ordered LaIn0.5Ga0.5 [P4/mmm]
functional: HSE06
bulk modulus: 53 GPa

Rb2LiYF6 [Fm-3m]
functional: LDA
calculated band gap: 6.87 eV